Calculated properties

Ag5PS4Cl2 in Amm2 / r²SCAN / largest longitudinal e: 0.53 C/m² / largest longitudinal d: 17.5 pC/N / largest shear d: 38.4 pC/N / size of hydrostatic d: 2.6 pC/N / largest longitudinal g: 171 mV m/N / largest thickness coupling k2: 4.2 %
SrAl$_{2}$O(BO$_{3}$)$_{2}$ in R32 / r²SCAN / largest longitudinal e: 0.39 C/m² / largest longitudinal d: 3.6 pC/N / largest shear d: 10.5 pC/N / size of hydrostatic d: 0.0 pC/N / largest longitudinal g: 64.9 mV m/N / largest thickness coupling k2: 1.5 %
Nd$_{3}$Sb$_{5}$O$_{12}$ in I-43m / r²SCAN / largest longitudinal e: 0.30 C/m² / largest longitudinal d: 3.9 pC/N / largest shear d: 6.7 pC/N / size of hydrostatic d: 0.0 pC/N / largest longitudinal g: 22.1 mV m/N / largest thickness coupling k2: 0.5 %
CaLa2Te4 in I-42d / r2SCAN+rVV10 and r2SCAN / largest longitudinal e: 0.32 C/m² / largest longitudinal d: 7.4 pC/N / largest shear d: 14.1 pC/N / size of hydrostatic d: 0.0 pC/N / largest longitudinal g: 38.7 mV m/N / largest thickness coupling k2: 0.7 %
HgZn$_{3}$Te$_{4}$ in Pmn2$_{1}$ / r2SCAN+rVV10 and r2SCAN / largest longitudinal e: 0.06 C/m² / largest longitudinal d: 1.1 pC/N / largest shear d: 2.3 pC/N / size of hydrostatic d: 1.0 pC/N / largest longitudinal g: 10.2 mV m/N / largest thickness coupling k2: 0.0 %
CoSbS in P213 / r²SCAN / largest longitudinal e: 0.11 C/m² / largest longitudinal d: 0.7 pC/N / largest shear d: 1.2 pC/N / size of hydrostatic d: 0.0 pC/N / largest longitudinal g: 2.9 mV m/N / largest thickness coupling k2: 0.0 %
carborundum in P3m1 / r²SCAN / largest longitudinal e: 0.06 C/m² / largest longitudinal d: 0.1 pC/N / largest shear d: 0.2 pC/N / size of hydrostatic d: 0.0 pC/N / largest longitudinal g: 1.2 mV m/N / largest thickness coupling k2: 0.0 %
Ag$_{3}$Mg$_{2}$SbO$_{6}$ in P3$_{1}$12 / r²SCAN / largest longitudinal e: 0.00 C/m² / largest longitudinal d: 0.0 pC/N / largest shear d: 0.0 pC/N / size of hydrostatic d: 0.0 pC/N / largest longitudinal g: 0.0 mV m/N / largest thickness coupling k2: 0.0 %